Computed values

According to PBE+U, Na8Mn5O10 in Cm has an enthalpy of formation of -1.73 eV per atom. According to DFT-LDA, Si6GeSn5 in Cm, monoclinic has an enthalpy of formation of 0.21 eV per atom.